First-principles data

optB88-vdW//rev-vdW-DF2 predicts that the reaction HCl* → Cl* + H* on Mo(321) (remark: not checked against measurements) has a reaction energy E_rxn, non-interacting separate adsorbates of -2.81 eV.
optB88-vdW//r2SCAN+rVV10 predicts that the reaction RuO4 → RuO3* + O* at a full inhibitor layer of methanethiol (bound by MeSH → CH3S* + ½ H2; 6.3 per nm²), less one molecule per cell, on clean (0001) surface of ruthenium (surface cell area 1.57 nm²) (remark: not checked against measurements; its electronic state is in doubt; the inhibitors move aside, over an unknown barrier) has a reaction energy before product desorption, relative to the separated reactants of -4.29 eV.
RPBE//rev-vdW-DF2 gives cyclo[CCHCH2CHCHCHCHCH]_ad + O_ad → cyclo[CCCH2CHCHCHCHCH]_ad + OH_ad on the (111) surface of Cu (remark: not checked against measurements) a reaction energy E_rxn, non-interacting separate adsorbates of -0.31 eV.
HSE06-D3(BJ)//r2SCAN+rVV10 gives the reaction O-H* + Ru(tmm)(CO)3 → O-Ru(CO)3(tmm·H)* (Ru(tmm)(CO)3 = tricarbonyl(trimethylenemethane)ruthenium) at a full inhibitor layer of (tert-butyl)(dimethylamino)dimethylsilane (bound by SiMe2(tBu)(NMe2) + H* → SiC6H15* + C2H7N; 2.1 per nm²) on amorphous SiO2 with 4.1 OH per nm² (1.45 nm² cell) (remark: not checked against measurements; one patch of a glass that a learned potential made; the slab has a lower form) a reaction energy before product desorption, relative to the separated reactants of 0.42 eV.